Calculated properties

LDA run on CsRbPdSe2 in C2/m, C2/m order with 36% unlike pairs (remark: doubtful: it includes the strain energy of another functional's geometry) finished: energy measured from that of the C2/m ordering with an unlike-pair fraction of 71% = -3.851 meV atom⁻¹